Calculated properties

hexagonal beta-CuSCN by r²SCAN → r2SCAN electronic dielectric constant 4.59